Simulation summary

At the r²SCAN+rVV10 level, a free-standing (001) film of 6 cation layers cut from monoclinic (P21/c) ZrO2 (2×1 cell, bare, doped with 1 La for Zr and 1 F for O per 54 Å² cell, dopants in the second cation layer) (remark: not checked against measurements) shows an average ECN of La of 7.3, an average length of the bonds formed by lanthanum of 2.417 Å, an average q_Bader(La) of 2.17 e, a mean number of cations bound to F of 3, an average length of the bonds formed by fluorine of 2.250 Å and an average q_Bader(F) of -0.81 e.